Calculated properties

| compound | case | method | remark | classical barrier to electron trapping by the defect in charge state +3, from configuration-coordinate curves [eV] |
|---|---|---|---|---|
| monoclinic HfO2 | C interstitial defect (C(i)), total spin moment of 1 μB in the +3 charge state and 0 μB in the +2 charge state, with a metastable structure in the +3 charge state | DFT (r2SCAN) | one charge is never the lowest (negative U); such barriers missed their lab check, and real ones can be far lower | 1.36 |